DFT results

intermetallic Co3Ni4Cu in P4/mmm, #123
functional: DFT (r2SCAN)
E_f: 0.01 eV atom⁻¹

Be5SiP2 in I-4m2
functional: r2SCAN+rVV10
E_f: -0.09 eV atom⁻¹

Fe2CN in P-42m, #111
functional: DFT (r2SCAN)
E_f: 0.65 eV atom⁻¹

intermetallic Mn2Co4Ga in Pmmn, #59
functional: DFT (r2SCAN)
E_f: -0.19 eV atom⁻¹

SnSbTe in R-3m
functional: r2SCAN+rVV10
E_f: -0.12 eV atom⁻¹

CdGeMoO6 in P3, #143
functional: DFT (r2SCAN)
E_f: -1.78 eV atom⁻¹

Cr3In in Immm
functional: DFT (r2SCAN)
E_f: 0.14 eV atom⁻¹

NbTa2Zr6C2N7 in R3m, #160
functional: DFT (r2SCAN)
E_f: -1.56 eV atom⁻¹

tin vanadium oxide SnV2O5 in P2_1/c, #14
functional: r2SCAN+U+rVV10
E_f: -2.29 eV atom⁻¹

mercury beryllium telluride HgBeTe2 in I-42d, #122
functional: r2SCAN+rVV10
E_f: -0.30 eV atom⁻¹

hafnium tin oxide HfSn3O5 in Pca2_1, #29
functional: r2SCAN+rVV10
E_f: -2.22 eV atom⁻¹

strontium thulium silicide Sr3Tm2Si5 in P2_1/m, #11
functional: DFT (r2SCAN)
E_f: -0.63 eV atom⁻¹

NbZr2MgO3N3 in R3, #146
functional: DFT (r2SCAN)
E_f: -2.32 eV atom⁻¹

barium tin molybdenum oxide BaSnMoO6 in P-1, #2
functional: DFT (r2SCAN)
E_f: -2.28 eV atom⁻¹

TaCO4 in P4_2/mnm, #136
functional: r2SCAN+rVV10
E_f: -2.27 eV atom⁻¹

sodium calcium antimonide NaCaSb in Pnma, #62
functional: DFT (r2SCAN)
E_f: -0.96 eV atom⁻¹

SnZnAu3Fe3Mo in P4/nmm, #129
functional: DFT (r2SCAN)
E_f: 0.05 eV atom⁻¹

BaPtI4 in I4/mcm
functional: DFT (r2SCAN)
E_f: -1.05 eV atom⁻¹

ZnSr2GeS5 in Pca2_1, #29
functional: DFT (r2SCAN)
E_f: -1.46 eV atom⁻¹

hafnium niobium oxide HfNb2O7 in P-1, #2
functional: r2SCAN+rVV10
E_f: -3.20 eV atom⁻¹

yttrium tantalum nitride YTa3N6 in I4/mmm, #139
functional: DFT (r2SCAN)
E_f: -1.17 eV atom⁻¹

Mn2Zn3Cd3Lu2Tl3LiS13 in P3m1, #156
functional: DFT (r2SCAN)
E_f: -1.14 eV atom⁻¹

CoNiLaSrO6 in I-4, #82
functional: DFT (r2SCAN)
E_f: -2.22 eV atom⁻¹

tin niobium selenide SnNbSe4 in P-1, #2
functional: r2SCAN+rVV10
E_f: -0.65 eV atom⁻¹

calcium manganese germanide CaMn3Ge in P6/mmm, #191
functional: DFT (r2SCAN)
E_f: 0.00 eV atom⁻¹

Ge7O23H18 in R3, #146
functional: HSE06+D3
E_f: -1.32 eV atom⁻¹

magnesium ferrite in I-43d, #220
functional: DFT (r2SCAN)
E_f: -1.84 eV atom⁻¹
measured: MgFe2O4 (magnesioferrite, inverse spinel, Fd-3m): formation enthalpy = -1427 kJ/mol (298 K)

Ni2GeTe5 in R-3m, #166
functional: r2SCAN+rVV10
E_f: -0.18 eV atom⁻¹

Ga2GeWN4 in P3m1, #156
functional: DFT (r2SCAN)
E_f: -0.20 eV atom⁻¹

Zn3TeS2 in P31
functional: r2SCAN+rVV10
E_f: -0.79 eV atom⁻¹

barium strontium oxide Ba3SrO3 in P4/nmm, #129
functional: DFT (r2SCAN)
E_f: -2.40 eV atom⁻¹

silver zinc oxide Ag2Zn3O4 in P1, #1
functional: DFT (r2SCAN)
E_f: -1.06 eV atom⁻¹